Calculated properties

Compound; Symmetry; Functional; Density of states within about 0.4 eV of the Fermi energy [states/eV per atom]
B3AlN3As; P3m1; r2SCAN; 0.097